Calculated properties

rhombohedral UPu₆O₁₂ [#148]; r2SCAN+U; calculated E_gap 0.00 eV
rhombohedral K₃Ho₃NpS₈ [#166]; HSE06 (remark: 4f levels left out); calculated E_gap 2.98 eV
monoclinic Na₃Ac₂USe₆ [#12]; HSE06; calculated E_gap 1.08 eV
cubic Rb₂LiCeI₆ [#225]; HSE06; calculated E_gap 4.04 eV
trigonal SrNbTeO₆ [#163]; HSE06; calculated E_gap 0.00 eV
cubic YbCo₂ [#227]; HSE06; calculated E_gap 0.00 eV
monoclinic NaLiPbO₃ [#12]; HSE06; calculated E_gap 2.80 eV
LaGa5 [I4/mmm]; r²SCAN; calculated E_gap 0.00 eV
rhombohedral Zn₂CoF₆ [#146]; HSE06; calculated E_gap 4.47 eV
trigonal KLiUBr₆ [#163]; HSE06; calculated E_gap 3.14 eV
rhombohedral Li₃Cu₂Ge₂ [#166]; r²SCAN; calculated E_gap 0.00 eV
CuPdP2O7 [C2]; HSE06; calculated E_gap 3.24 eV
Cu2CrS4 [I-42m]; GW (G₀W₀@r2SCAN); calculated E_gap 0.95 eV
PrNdH2I4 [P-6m2]; r2SCAN+rVV10 (remark: 4f levels left out); calculated E_gap 3.19 eV
triclinic AgBrCl₆ [#2]; r2SCAN+rVV10; calculated E_gap 0.73 eV
orthorhombic K₂AgNbS₄ [#70]; HSE06; calculated E_gap 2.51 eV
orthorhombic CuHgSCl [#51]; HSE06; calculated E_gap 2.05 eV; vs measured: CuHgSCl (orthorhombic): band gap 1.52 eV (298 K)
NaAtO3 [Pnma]; HSE06; calculated E_gap 4.79 eV
monoclinic CsTi₅Te₈ [#12]; HSE06; calculated E_gap 0.08 eV
monoclinic K₂Pb₃Cl₈ [#12]; HSE06; calculated E_gap 4.35 eV
orthorhombic MnB (manganese monoboride) [#63]; r²SCAN; calculated E_gap 0.00 eV; vs measured: MnB (Pnma): band gap 0 eV (a metal, no gap)
K4HCl3 [Cmmm]; HSE06; calculated E_gap 5.12 eV
orthorhombic Ra₂YCu₂CoO₇ [#47]; HSE06; calculated E_gap 1.69 eV
trigonal CaYbCu₂Sb₂ [#164]; r²SCAN; calculated E_gap 0.00 eV
RbLiReCl6 [P-31c]; HSE06; calculated E_gap 3.12 eV
tetragonal Ti₂Ni₂RhIrGa₂ [#115]; r²SCAN; calculated E_gap 0.05 eV
monoclinic BaLaBi₂S₆ [#14]; HSE06; calculated E_gap 1.33 eV
triclinic Ag₆SeSCl₂ [#1]; HSE06; calculated E_gap 1.57 eV
rhombohedral PmCoH₆ [#166]; HSE06 (remark: 4f levels left out); calculated E_gap 2.66 eV
triclinic Li₄PTe [#2]; HSE06; calculated E_gap 2.34 eV
monoclinic C₁₄H₂₀Br₂O₂ [#14]; HSE06; calculated E_gap 4.26 eV
orthorhombic FeHf₂F₁₁ [#72]; HSE06; calculated E_gap 5.07 eV